Computed values

Q: What does r2SCAN+U give for RuCoSr2O6 in C2/m, #12?
A: The energy of formation is -2.13 eV/atom.